DFT results

| Formula | Symmetry | System | Theory | Remark | Result |
|---|---|---|---|---|---|
| fivefold site on the (011̄2) surface of GaF₃ | - | ligand transfer F* + BCl3 → Cl* + BFCl2, which hands Cl to a top Ga atom (originally bonded to 5 F), 2.01 nm² surface cell | ωB97M-V//r2SCAN+rVV10 | not checked against measurements; the ligand ends on another atom | reaction energy (from the most strongly bound state found to the separated products) 1.19 eV |
| Co | P6₃/mmc | F hopping between interstitial positions, FM, p_HF = p_H₂ = 1 bar, dilute approx., compound phases excluded | RPBE + harmonic transition-state theory | not checked against measurements | log10 of the permeability in atoms/(m s) (100 °C) -45.9; log10 of the permeability in atoms/(m s) (400 °C) -17.5; log10 of the permeability in atoms/(m s) (800 °C) -4.2 |
| aqueous cleavage of the Si-O bond of Si(CH₂NH₂)(OH)₂-OSiH₃ (a cluster model of a low-k film or a silane's monolayer) by HF | - | 3 extra explicit H2O, [etchant] = 1 M, associative pathway | r2SCAN-D4/SMD//B3LYP-D4 | this method missed its lab check | Gibbs energy of the reactant complex relative to the separated reactants (25 °C) -43.8 kJ/mol; Gibbs energy of the first transition state relative to the separated reactants (Si-F forms, 25 °C) -12.7 kJ/mol; Gibbs energy of the intermediate relative to the separated reactants (adduct, 25 °C) -28.3 kJ/mol; Gibbs energy of the second transition state relative to the separated reactants (Si-O breaks, 25 °C) 4.4 kJ/mol; Gibbs energy of the product complex relative to the separated reactants (25 °C) -27.5 kJ/mol |
| bare RuAl(110) surface | - | F atom (bonded to Al of the surface) of reacted SF4 (split into FS (on Ru), F (on Al) and 2 × F (on Al and Ru)), at a coverage of 1.00/nm² | PBEsol ΔSCF on r2SCAN+rVV10 geometries | not checked against measurements; other products may be lower | core-level F 1s binding-energy shift (relative to F bonded to S in gaseous SF4, a mean over 4 such atoms, after adding the adsorbate-free surface's work function) -5.01 eV |
| a-InGaZnO (In:Ga:Zn = 2:1:3) | - | O atom (bonded to 4 Zn; 3.04 Å from the defect) at interstitial H (charge -1; as a hydroxyl; nearest metals Zn at 2.3 Å, Zn at 2.3 Å, Zn at 2.5 Å, Zn at 2.6 Å and Zn at 2.8 Å) | DFT (r2SCAN) | not checked against measurements; a learned potential made the glass; metals trap two of the electrons, and in HSE06 such forms are almost never as stable as charge +1; includes a lasting rearrangement of the glass; without the cell's charged background, about 0.2 eV higher per unit of positive charge; with the core hole its sign may differ | initial-state O 1s binding-energy shift (relative to its element's mean in the defect-free film) -0.10 eV; initial-state O 1s binding-energy shift (relative to the same atom without the defect) -0.15 eV |
| CaTiO₃ in the perovskite structure with 2 Na and 2 Ta substituting for Ca and Ti, respectively, per 8 f.u. | - | space group P1, single quasi-random configuration, relaxed stress-free cell, referred to pseudocubic axes a ≤ b ≤ c | r2SCAN+rVV10 | not checked against measurements | lattice constant a 3.824 Å; lattice constant b 3.825 Å; lattice constant c 3.841 Å; volume per formula unit 56.17 Å³ |
| fully NH-covered TiN(111), with NH on the N sites that continue the bulk lattice | - | reacted F2 (split into 2 × F (on Ti)), at a coverage of 1.08/nm² | r2SCAN on r2SCAN+rVV10 geometries | an idealized termination; other products may be lower | work function with the adsorbate 4.08 eV |
| monoclinic HfO2 | P21/c | Ti on Hf's site next to Y on Hf's site, charge 0, spin 1/2, about C1 symmetry, nucleus: Ti with 6 O at 1.84 to 2.15 Å, part of the defect, 2.79 Å from the atom with the most spin | PBEsol on HSE06 geometries | transition-metal guests' couplings missed their lab check; a lower, rearranged state exists | isotropic ⁴⁷Ti hyperfine coupling a 0.80 MHz; axial ⁴⁷Ti hyperfine coupling b (A∥ = a + 2b) 0.02 MHz |
| interstitial fluorine near the interface between amorphous Al₂O₃ and the underlying amorphous InGaZn₄O₇ | - | defect bonded to 1 In and 1 Zn at q = +1 and to 1 In and 1 Zn at q = -1, located in amorphous InGaZn₄O₇ 7.0 Å from interface 1 | hybrid DFT (HSE06) | one site in one model; shallow levels aren't counted; a charge that is stable in HSE06 wasn't tried in r2SCAN | stable charge with the Fermi level at the VBM of amorphous InGaZn4O7 1 e; stable charge with the Fermi level at the CBM of amorphous InGaZn4O7 -1 e |
| α-Ga₂O₃ | - | Mg interstitial, N_defect = 1e20 cm^-3, charge state +2, free-carrier scattering omitted | r2SCAN + T-matrix and Boltzmann transport | this method missed its lab check on dopants that give free carriers; the defect's scattering is probably a little low | mean phonon-defect scattering rate (1.5 THz) 3.5 ns⁻¹; mean phonon-defect scattering rate (2 THz) 12 ns⁻¹; mean phonon-defect scattering rate (3 THz) 110 ns⁻¹; mean phonon-defect scattering rate (4 THz) 160 ns⁻¹; mean phonon-defect scattering rate (6 THz) 120 ns⁻¹; mean phonon-defect scattering rate (8 THz) 180 ns⁻¹ |
| Ru-Ti compound RuTi | Pm3̄m | N hopping between interstitial positions, NH₃/H₂ atmosphere at 1 bar per gas, treated as a dilute solid solution with no compound precipitation | r2SCAN+rVV10 + harmonic transition-state theory on rescaled r2SCAN geometries and vibrations | not checked against measurements | log10 of the permeability in atoms/(m s) (100 °C) -8.7 |
| cluster of 4 tin atoms on a silanized, (101)-oriented α-cristobalite SiO₂ substrate with 2.4 trimethylsilyloxy and 2.4 OH groups per square nanometre | - | lowest-lying isomer found, unreacted with the support | rev-vdW-DF2 | the same calculation in r2SCAN+rVV10 missed its lab check; an atom lies within the surface; may include a change of the surface itself; includes the cost of raising sunken adatoms to the surface | binding energy per atom against isolated adatoms (positive if bound) 1.80 eV; energy to detach one atom as an isolated adatom 2.97 eV |
| wurtzite GaN | P6₃mc | complex of an In substitutional on Ga and a Mn substitutional on Ga, charge +1, spin 3/2, about C1 symmetry, nucleus: Ga with 4 N at 1.93 to 1.99 Å, 3.21 Å from the atom with the most spin | r2SCAN on HSE06 geometries | - | quadrupole coupling eQVzz/h of ⁶⁹Ga 12.5 MHz; net spin on the atom (in its Voronoi cell) 0.013 electrons |
| SiHI₂ adsorbed on the mixed cobalt/silicon-terminated (100) face of CoSi already covered with 8.5 chlorine atoms per square nanometer | - | surface cell area 1.17 nm² | rev-vdW-DF2 | the surface itself rearranges; the layer rearranges into a higher form than its reference, and a lower one may exist | shortest bond from adsorbate Si to surface Co 2.37 Å; longest I-Si bond length within the adsorbate 2.52 Å; Si-H bond length within the adsorbate 1.47 Å |
| (001)-oriented monoclinic HfO₂ between (001)-oriented Ti₃AlC electrodes | - | interstitial H (1.8 Å into the monoclinic HfO2(001) from the electrode's outer plane; nearest its centre are H at 0.0 Å, Ti at 2.0 Å and Hf at 2.1 Å) in a stack | PBEsol on r2SCAN geometries | atoms' shifts narrowly missed their lab check; one small model of the interface; the stack's own moments are left out | initial-state Ti 2p binding-energy shift caused by the defect (one atom 2.0 Å from the defect's centre) 0.11 eV; initial-state Hf 4f binding-energy shift caused by the defect (mean over 2 atoms 2.1 Å from the defect's centre) 0.01 eV; initial-state O 1s binding-energy shift caused by the defect (one atom 2.4 Å from the defect's centre) 0.27 eV; initial-state O 1s binding-energy shift caused by the defect (one atom 2.5 Å from the defect's centre) -0.09 eV; initial-state O 1s binding-energy shift caused by the defect (one atom 2.7 Å from the defect's centre, the lower in value of 2 sorts there) -0.05 eV; initial-state O 1s binding-energy shift caused by the defect (one atom 2.7 Å from the defect's centre, the higher in value of 2 sorts there) 0.07 eV |
| SiH₃Cl adsorbed on Si-terminated Mo₃Si(110) precovered with 17.7 Mo per nm² | - | surface cell area 1.35 nm² | rev-vdW-DF2 | this method missed its lab check on clean surfaces; an adsorbed state may be short-lived; it may split as it lands; it binds differently on the clean surface | change in adsorption energy from the clean surface (positive if weaker) 0.73 eV |
| (213̄4) twin boundary in hcp Hf | - | - | DFT (r2SCAN) | not checked against measurements | work of separation 3.34 J/m² |
| reaction Co(iPr-amd)2* → Co(iPr-amd)* + iPr-amd* on Co/Si-terminated CoSi2(110) | - | iPr-amd: N,N'-diisopropylacetamidinate | harmonic transition-state theory on RPBE//rev-vdW-DF2 | the surface itself rearranges; may be bound too weakly, as this method favours another spin; DFT didn't follow the whole path; further bonds break past the saddle | log10 of the backward rate constant in s⁻¹ (300 °C, per site at unit coverages) -21.6; log10 of the reaction probability per collision from the gas (300 °C) -22.4 |
| C | Fd3̄m | N interstitial, N↑ − N↓ equivalent to 0 μB at q = +1 and 1 μB at q = 0 | DFT (r2SCAN) | such barriers missed their lab check, and real ones can be far lower | classical capture barrier from the configuration-coordinate curves (hole capture at charge 0) 0.15 eV; Marcus capture barrier (hole capture at charge 0) 0.02 eV |
| gas-phase conversion of SnCl₂ to Sn(SiCl₃)Cl via silylation by Si₂Cl₆ with release of SiCl₄ | - | - | transition-state theory with Eckart tunneling on ωB97M-V//ωB97X-D3(BJ) | not checked against measurements | log10 of the rate constant in cm³ molecule⁻¹ s⁻¹ (100 °C, high-pressure limit) -33.0; log10 of the rate constant in cm³ molecule⁻¹ s⁻¹ (200 °C, high-pressure limit) -29.3; log10 of the rate constant in cm³ molecule⁻¹ s⁻¹ (300 °C, high-pressure limit) -26.9; log10 of the rate constant in cm³ molecule⁻¹ s⁻¹ (400 °C, high-pressure limit) -25.1 |
| beta-Si₃N₄ | - | complex of a C substitutional on N and a missing N atom, first N site 3-coordinate by Si, mean 1.73 Å, second N site 3-coordinate by Si, mean 1.74 Å, spin-only moments 1 μB (charge -1) and 0 μB (charge -2), charge -2 in a higher-lying local minimum | DFT (r2SCAN) | the pair isn't bound at some charges; such energies were too low in their lab check | vertical emission energy if radiative (electron capture at charge -1) 0.60 eV; vertical photoionization energy (electron release from charge -2) 2.73 eV; vertical emission energy if radiative (hole capture at charge -2) 2.26 eV; vertical photoionization energy (hole release from charge -1) 4.39 eV |
| amorphous Ga-Zn oxide (Ga:Zn = 5:1) | - | Ga atom (bonded to 4 O; 3.26 Å from the defect) at interstitial H (charge -1; as H on metal; nearest metals Zn at 1.7 Å, Ga at 1.7 Å, Zn at 2.5 Å, Ga at 2.9 Å and Ga at 3.1 Å) | LAK on r2SCAN geometries | such values missed their lab check; a learned potential made the glass; usually not the lowest form at this charge | quadrupole coupling C_Q of ⁷¹Ga 14.0 MHz |
| Au-Al compound AuAl₂ | Fm3̄m | bound Br–vacancy pair, with the vacancy on the Al site,, Br with 4 Au and 6 Al neighbors | DFT (r2SCAN) | - | vibrational energy ħω of Br in the fixed host (lowest of three modes) 14 meV; vibrational energy ħω of Br in the fixed host (middle of three modes) 14 meV; vibrational energy ħω of Br in the fixed host (highest of three modes) 14 meV |
| zinc-blende InP | - | C substitutional on In, charge state -1, C relaxed off-center | HSE06 (partly with r2SCAN force constants) + T-matrix | not checked against measurements; the defect's scattering is probably a little low; a charged defect's resonance can depend on the cell's size; rough, as its electronic state depends on the k-points | lowest resonant phonon-scattering frequency (sharp or broad, from the scattering phase shifts) 3.1 THz |